Computed values

- amorphous In-Zn oxide (In:Zn = 1:2), O atom (neighbours Zn at 1.84 Å (which has 3 O), Zn at 1.89 Å (4 O), In at 2.02 Å (5 O); 3.56 Å from the defect) at an O vacancy (charge 0; the missing O was bonded to 1 In and 3 Zn; nearest metals Zn at 1.7 Å, In at 2.4 Å, Zn at 2.4 Å, Zn at 2.7 Å and Zn at 3.0 Å): LAK with a full core hole on r2SCAN geometries (remark: such values missed their lab check; a learned potential made the glass) E_onset(with defect) − E_onset(without defect) for the same atom's O K-edge absorption 0.12 eV, change in oxygen K-edge X-ray absorption centroid energy from that of the same atom without the defect 0.05 eV
- bixbyite-phase Y2O3(111) after hydroxylation, with 3.1 OH/nm² in bridging positions, Ti atom (in Cl3Ti; bonded to 3 Cl, and to 2 O of the surface) of the adsorbed product of the step O-H* + TiCl4 → O-TiCl3* + HCl, surface concentration Γ = 0.52 nm⁻²: r2SCAN ΔSCF on r2SCAN+rVV10 geometries (remark: not checked against measurements; the product may have lower forms; less sure, as electrons probably drifted into a level that the hole pulls down; less sure for a transition metal in a compound) Ti 2p3/2 XPS peak shift in binding energy, referenced to Ti with 4 bonded Cl neighbours in TiCl4 vapour -4.14 eV, electronic relaxation part of the titanium 2p3/2 XPS shift, referenced to Ti attached to 4 Cl in TiCl4 vapour -0.91 eV
- atomic P on the Mo(111) surface, 1.9 P atoms/nm², most stable site: rev-vdW-DF2 (remark: this method missed its lab check on pure metals) energy of adsorption per phosphorus atom from PH3 gas with 3/2 H2 gas given off (negative for an exothermic process) -2.60 eV
- clean, dimerized Si0.5Ge0.5(100) with p(2x2) dimer buckling, C atom (in C4H10AlO; bonded to H, O and 2 C) of reacted AlMe2(OiPr) (split into C4H10AlO (on Ge and Si) and CH3 (on Si)), surface concentration Γ = 0.82 nm⁻²: PBEsol ΔSCF on r2SCAN+rVV10 geometries (remark: not checked against measurements; one random arrangement of the alloy; other products may be lower; less sure, as electrons probably drifted into a level that the hole pulls down) C 1s XPS chemical shift vs. C bonded to H, O and 2 C in gaseous dimethylaluminium isopropoxide 0.12 eV
- RuAl (Pm-3m), Cu-N pair (Cu on Ru's site and interstitial N), CsCl type structure, 108-site supercell: RPBE on rescaled r2SCAN geometries (remark: not checked against measurements) E_bind for the most energetically favourable geometry found (positive if bound) -0.062 eV
- gas-phase reaction TiH3I + H2 → TiH4 + HI: collision-limit rate theory on ωB97M-V//ωB97X-D3(BJ) (remark: this method missed its lab check on rates; no saddle was found, and the real rate may be far lower) upper-bound log₁₀[k∞(100 °C)/(cm³ molec⁻¹ s⁻¹)] -33.5, upper-bound log₁₀[k∞(200 °C)/(cm³ molec⁻¹ s⁻¹)] -28.4, upper-bound log₁₀[k∞(300 °C)/(cm³ molec⁻¹ s⁻¹)] -25.0, upper-bound log₁₀[k∞(400 °C)/(cm³ molec⁻¹ s⁻¹)] -22.6
- (110) face of bare tungsten, ordered monolayer of the carboxylic acid C12H25NO2 (R-COOH → RCOO* + ½ H2, R = 11-aminoundecyl), packing density 4.04 molecules/nm², 2 per supercell: optB88-vdW on rev-vdW-DF2 geometries (remark: not checked against measurements; a carboxylate has bent over, and binds through its carbon too) ΔE_rxn per molecule (vs uncoated surface + gas, negative if favourable) -3.52 eV
- amorphous InZnO_x (In/Zn = 1/3), O atom (bonded to 4 Zn; 2.48 Å from the defect) at two interstitial H from a split H2 (charge 0; as one H on metal and a hydroxyl; the metals nearest to either H are Zn at 1.6 Å, Zn at 2.3 Å, Zn at 2.4 Å, Zn at 2.4 Å and Zn at 2.6 Å): LAK on r2SCAN geometries (remark: such values missed their lab check; a learned potential made the glass) ¹⁷O C_Q -1.05 MHz
- the reaction Ni(tmeda)Cl2* → Ni(CH3N(CH2)CH2CH2N(CH3)CH3)Cl2* + H* on Al/Ni-terminated NiAl(110) precovered with 7.3 CH3 per nm², 1.64 nm² cell, tmeda: tetramethylethylenediamine: harmonic transition-state theory on r2SCAN+rVV10//rev-vdW-DF2 (remark: the same calculation in rev-vdW-DF2 missed its lab check on clean surfaces' barriers; any barrier to entering the layer is left out; may be too fast, as any rise to the separated fragments isn't counted; may be bound too weakly, as this method favours another spin; further bonds break past the saddle) log10 γ (reaction probability per gas-phase collision with the surface, no blocking by the layer, 300 °C) -7.2
- CuAu-I Ga0.5Al0.5As, vanadium at the Al position, ordered phase of the alloy: DD-RSH-CAM (remark: less sure for a partly filled d or f shell; this method missed its lab check) (0/-1) CTL above the VBM 1.32 eV, (0/-1) CTL below the CBM 0.69 eV
- aqueous acid–base equilibrium [Mg(C6H4O2)(H2O)4] ⇌ [Mg(C6H4O2)(OH)(H2O)2]⁻ + H⁺ + H2O, ligand, in any protonation state: catecholate: r2SCAN-D4/SMD//B3LYP-D4 with no outer waters and a literature proton hydration energy (remark: the same calculation in ωB97M-V/SMD missed its lab check; the method's mean absolute error on like measurements is 4.0 log units) negative base-10 logarithm of the acid dissociation constant at 25 °C 15.1
- In-Ga-Zn oxide (amorphous, 3:2:1 metal atomic ratio), Ga atom (bonded to 5 O at 1.87 to 2.17 Å), quenched sample no. 6, free of defects: LAK on r2SCAN geometries (remark: such values missed their lab check; a learned potential made the glass; the sign means little, as η is near 1) nuclear quadrupole coupling constant C_Q of ⁷¹Ga 13.5 MHz
- reaction Ir(CH2CHCHCH2)(Cp)* → Ir(Cp)* + CH2CHCHCH2* on Ir(111) precovered with 5.6 NH per nm², lateral cell area: 1.61 nm²: r2SCAN+rVV10//rev-vdW-DF2 (remark: the same calculation in rev-vdW-DF2 missed its lab check on clean surfaces' barriers; the layer has a lower arrangement that the search missed; counts from the reactant's rearranged layer; the top may be too high, as its layer is in a higher form than the reactant's; the search may have missed a lower arrangement of the layer; DFT didn't follow the whole path) transition-state energy referenced to the vapor-phase reactant 1.27 eV
- bare α-quartz SiO2(0001), closed by siloxane bridges, reaction Ta(NMe2)5 → Ta(NMe2)4* + NMe2* (dissociative adsorption), 1.44 nm² cell: r2SCAN+rVV10 (remark: this method missed its lab check on barriers; may be largely strain) E_act (adsorbed reactants → TS) 3.55 eV, transition-state energy relative to the separated reactants 2.87 eV, overall energy barrier (largest rise from any state to a subsequent one) 3.55 eV
- added Ta atom in a-TiN, largest-void insertion with ionic relaxation, mean of the per-site values: RPBE on r2SCAN geometries (remark: not checked against measurements; a learned potential made the glass; an estimate, as the glass settled further at some sites) dissolution energy relative to bulk Ta 0.23 eV
- ordered Mg0.125Zn0.875Se (#216), Pd at the Mg position, chemically ordered alloy, elemental reservoirs (Δμi = 0 for all species): rev-vdW-DF2 with HSE06 band edges (remark: not checked against measurements) defect formation energy with EF halfway between the VBM and CBM 3.59 eV, stable charge state q at midgap EF 0.00 e